DFT results

Formula & Symmetry & Case & Method & Remark & Result \\
\hline
MgHgSe$_{2}$ & P$\bar{4}$m2 & - & GGA-PBE & - & theoretical largest spacing between adjacent energy levels near the Fermi level 0.555 eV; theoretical energy gap between occupied and unoccupied states 0.555 eV \\
In6TeSe2S3 & Cm & - & PBE+D3(BJ) & - & lattice constant a 6.945 Å; unit cell dimension b 12.03 Å; cell length c 8.590 Å; volumetric mass density 5.143 g cm⁻³; nearest-neighbor distance averaged over all atoms 2.617 Å; conventional-cell β 105.5 deg \\
WMo$_{2}$(001) surface & Fmmm & 13.3 Å film & optB88-vdW & - & mean density of states in a window of roughly ±0.2 eV centred on E$_{F}$ 0.777 states/eV per atom \\
Cr$_{2}$Si$_{2}$TeS$_{5}$ & - & two-dimensional (2D) nanosheet & SevenNet-l3i5 (machine-learned potential) & not the ground state & formation energy per atom -0.56 eV per atom \\